Simulation summary

r²SCAN+rVV10 run on MgIn3Bi (space group P-1) finished: nearest neighbours (Mg–In) = 3.12 Å, nearest neighbours (Mg–Bi) = 3.13 Å, nearest neighbours (In–In) = 3.14 Å
r2SCAN meta-GGA run on Rb6PuO6 (space group R-3) finished: site moments (Pu) = 2.13 μB, site moments (O) = -0.08 μB
r2SCAN meta-GGA run on monoclinic SnSc6As2Te3 (space group C2/m, monoclinic) finished: nearest neighbours (Sc–As) = 2.70 Å, nearest neighbours (Sc–Sn) = 2.84 Å, nearest neighbours (Sc–Te) = 2.93 Å
r2SCAN meta-GGA run on orthorhombic TaSc2N3 (space group Pnma, orthorhombic) finished: volume = 10.9 Å³/atom
r2SCAN meta-GGA run on monoclinic SmLa3N4 (space group P2/c, monoclinic) finished: hole mass (at 4° from [101]) = 0.68 m_e, hole mass (along b) = 0.70 m_e, hole mass (at 4° from [10−1]) = 0.96 m_e
r2SCAN meta-GGA run on BaNiHfS3 (space group P21/m) finished: field gradient Vzz (Ba) = -8.88 ×10²¹ V/m², field gradient's asymmetry (Ba) = 0.04, quadrupole coupling size (Ba) = 50.6 MHz, highest NQR line (Ba) = 25.3 MHz, field gradient Vzz (Ni) = 1.65 ×10²¹ V/m², field gradient's asymmetry (Ni) = 0.62
r2SCAN meta-GGA run on Fe4Ir2AlSi (space group P-4m2) finished: nearest neighbours (Fe–Fe) = 2.51 Å, nearest neighbours (Fe–Ir) = 2.51 Å, nearest neighbours (Ir–Si) = 2.51 Å, nearest neighbours (Fe–Al) = 2.55 Å
r2SCAN meta-GGA run on CoRh2Ga3 (space group P4/mmm) finished: volume = 13.0 Å³/atom
r²SCAN+rVV10 run on NiCrSe4 (space group P2/m) finished: electrons per atom (filled shells, Ni 3d) = 8.6, band centre from the Fermi level (filled shells, Ni 3d) = -2.57 eV, electrons per atom (filled shells, Cr 3d) = 4.8, band centre from the Fermi level (filled shells, Cr 3d) = -2.01 eV, electrons per atom (filled shells, Se 4p) = 4.4, band centre from the Fermi level (filled shells, Se 4p) = -3.06 eV
r2SCAN meta-GGA run on BaSn2F10 (space group C2/c) finished: electron mass (along b) = 0.63 m_e, electron mass (at 14° from [101]) = 0.70 m_e, electron mass (along [10−1]) = 0.76 m_e
r²SCAN+rVV10 run on rhombohedral aluminum monoselenide (AlSe) (space group R3m, rhombohedral) finished: calculated band gap = 1.48 eV
r2SCAN meta-GGA run on monoclinic VLiTe2 (space group C2/m, monoclinic) finished: magnetic moment = 0.51 μB/atom